Computed values

compound; symmetry; system; method; remark; result; lab value
Mg3ZnO4; C2/c; neutral Mg vacancy (site 1 of 2), 32-atom cell; DSH; doubtful: the run may have ended in a false, metastable or unconverged electronic or spin state; "theoretical widest gap near the Fermi level 4.215 eV; theoretical gap between filled and empty levels 0.000 eV; largest spin moment on one atom 0.573 μB"; -
Sc3ZnAl3Ge2; P-62m; -; PBEsol; -; "density of states within about 0.2 eV of the Fermi level 0.514 states/eV per atom; shear modulus (Hill average) 60.02 GPa; Young's modulus (Hill average) 148.8 GPa; elastic constant C11 168.8 GPa; elastic constant C12 64.31 GPa; elastic constant C13 56.46 GPa"; -
Ca4Al3GaAs4O4; Cm; -; HSE06; -; "density 3.739 g/cm³; mean distance to the nearest neighbour 2.086 Å; lattice constant a 23.75 Å; lattice constant b 3.899 Å; lattice constant c 6.751 Å; β of the conventional cell 106.5 °"; -
KBiO2; C2/c; (100) surface, 15.9 Å film; TPSS; -; electron affinity 3.07 eV; -
Y2NiAs2; P63/mmc; -; PBEsol; -; "lattice constant a 4.045 Å; lattice constant c 14.12 Å"; -
In5Ga3As4Sb4; P1; neutral As-site vacancy (site 3 of 4), 32-atom cell, chemical potentials of the pure elements; r²SCAN+SOC; doubtful: it includes the strain energy of another functional's geometry; defect formation energy 2.18 eV; -
MgCd3Zn2Se6; Cm; As at the Se position (site 4 of 6), 1 in every 18 substituted; SevenNet-0 (machine-learned potential); -; substitution energy 1.56 eV; -
CuAgGaAlTe4; C2; -; HSE06; -; energy of mixing from Cu2GaAlTe4 and Ag2GaAlTe4 in the I-42m structure 3.909 meV/atom; -
NiP2; Pnnm; Pt substituting for Ni, 1 in 8; HISS; -; density of states within about 0.4 eV of the Fermi level 0.095 states/eV per atom; -
HfZrCGe; P-6m2; neutral Zr vacancy, 32-atom cell, from the pure elements; PET-MAD-S 1.6 (machine-learned potential); -; defect formation energy 4.47 eV; -
Hf2TiSnS8; P3m1; neutral H interstitial, 36-atom supercell; HSE06+D3(BJ); -; "theoretical widest gap near the Fermi level 1.033 eV; theoretical gap between filled and empty levels 0.000 eV"; -
NaC2O2; P21/c; neutral O-site vacancy (3-fold site), 40-atom supercell; r2SCAN; -; "mean outward shift of the defect site's first shell of neighbours -0.148 Å; largest shift of a host atom 0.225 Å"; -
HfZr4Zn5; P4/mmm; Ta substituting for Hf, 1 in 4; PBEsol; -; density of states within about 0.4 eV of the Fermi level 0.515 states/eV per atom; -
YPdGa2Al4; P4/mmm; neutral Al-on-Y antisite, 32-atom cell, from the pure elements; PBEsol; -; defect formation energy 3.40 eV; -
CrRh4Ga3; R-3m; -; vdW-DF2; -; "density of states within about 0.4 eV of the Fermi level 0.519 states/eV per atom; spin polarisation near the Fermi level 49.79 %; largest spin moment on one atom 2.740 μB"; -
BaCa3Rh8In4; R-3m; -; r2SCAN; -; energy of formation -0.37 eV/atom; -
Ta8Nb3(1 1 0) surface; C2/m; slab thickness = 13.3 Å; GAM; -; density of states within about 0.2 eV of the Fermi level 1.267 states/eV per atom; -
Nb4VIr5(1 1 0) surface; P4/mmm; slab thickness = 8.0 Å; HSE12; -; density of states within about 0.2 eV of the Fermi level 0.689 states/eV per atom; -
ZnHg2SeTe2; C2; -; AM05; -; mean electron mass 0.30 m_e; -
Mg2STe(11-20) surface; R3m; slab thickness = 10.6 Å; WC; doubtful: it includes the strain energy of another functional's geometry; surface energy 0.41 J/m2; -
Li2LaAlO4; I-42m; -; r2SCAN; -; "lattice constant a 5.196 Å; lattice constant c 6.658 Å"; -
GaP; P42/mnm; (001) surface, 3.8 Å film; SCAN+rVV10; -; ionization energy 6.10 eV; GaP (F-43m): ionisation energy = 5.86 eV
Ta7W5; Cmmm; neutral Ta-site vacancy (next to 7 Ta and 7 W), 24-atom supercell; r²SCAN+SOC; -; density of states within about 0.4 eV of the Fermi level 0.859 states/eV per atom; -
Sr6RhPt; P-31c; Ag substituting for Pt, 1 in 4; r2SCAN; -; "lattice constant a 7.390 Å; lattice constant c 14.31 Å; mean distance from the doped site to its 6 nearest neighbours 3.186 Å; change in volume per atom 1.491 %"; -